First-principles data

Formula & Symmetry & Theory & ε_1 at 633 nm & Imaginary part of the dielectric constant at a wavelength of 633 nm \\
\hline
cubic Sc12Ni6P & Im-3, No. 204 & DFT (r2SCAN) & 5.3 & 19 \\
SrAu5Ge2 & Immm & DFT (r2SCAN) & -3.4 & 21 \\
anti-ThCr2Si2-type La2BiO2 & - & DFT (r2SCAN) & 2.6 & 0.33 \\
tetragonal V3W2Ru & P4/mmm, No. 123 & DFT (r2SCAN) & 2.6 & 34 \\
tetragonal Y4Ru3Au & P4/mmm, No. 123 & DFT (r2SCAN) & -5.1 & 13 \\
TbTe & Fm-3m & r2SCAN+rVV10 & -2.3 & 3.0 \\
tetragonal NiAl3 & P42/n, No. 86 & DFT (r2SCAN) & -13 & 26 \\
orthorhombic Ba4NiZn3 & Pmm2, No. 25 & DFT (r2SCAN) & -6.7 & 11 \\
trigonal AlSb2O6 & P321, No. 150 & DFT (r2SCAN) & 2.8 & 0.55 \\
La3Ni4Cu2 & C2/m & DFT (r2SCAN) & 0.06 & 20 \\
tetragonal CaZn2Si2 & I4/mmm, No. 139 & DFT (r2SCAN) & 15 & 24 \\
tetragonal Cr2FeNi9 & P4/mmm, No. 123 & DFT (r2SCAN) & -6.4 & 31 \\